With HISS, we obtain for Re on Zr's site in monoclinic ZrO2 (P21/c) (net spin 0 μB at charge +3 and 1 μB at charge +2) (remark: the host also self-traps holes; such values missed their lab check) a vertical emission energy if radiative (hole capture at charge +2) of 0.70 eV and a vertical photoionization energy (hole release from charge +3) of 2.68 eV. Calculations on the reaction [C6H13S]* + RuO4 → [C6H13S]ORuO3* at a full inhibitor layer of hexanethiol (bound by HexSH → C6H13S* + ½ H2; 5.7 per nm²) on bare (0001) face of ruthenium (1.57 nm² cell, gas at 10 Pa) with transition-state theory on r²SCAN+rVV10 (remark: not checked against measurements; each molecule is taken to wait as the bound ion; from a constrained structure, not a true saddle; the adsorbed precursor is ionized, so this holds only at about one per cell; the top may be a constrained point on the way into the layer; with estimated vibrations) yield a Arrhenius activation energy of the reaction from the adsorbed state (250 °C) of 0.67 eV, a log10 of the prefactor of the reaction from the adsorbed state in s⁻¹ (250 °C) of 12.1 and a log10 of the rate constant of the reaction from the adsorbed state in s⁻¹ (250 °C) of 5.6. Calculations on the second intermediate in the aqueous cleavage of the Ge-O bond of Ge(OH)3-OGe(OH)3 (a cluster model of GeO2) by acid hydrolysis with H3O⁺ (3 further explicit waters, etchant at 1 mol/L, associative path; at this point: adduct) with ωB97M-V/SMD//B3LYP-D4 yield a Ge-O Wiberg bond order (bond to the leaving group) of 0.46, an intrinsic atomic orbital charge on the central Ge of 1.76 e and an intrinsic atomic orbital charge on the leaving O of -0.80 e. With HSE06 (partly with r²SCAN force constants) + T-matrix and Boltzmann transport, we obtain for Cl_N in wurtzite gallium nitride (P63mc) (charge +2, no free-carrier scattering, 1e20 defects/cm³, averaged over directions) (remark: the same calculation in r2SCAN missed its lab check on dopants that give free carriers) a lattice thermal conductivity at 300 K (with only the defect's mass change) of 226 W/(m K).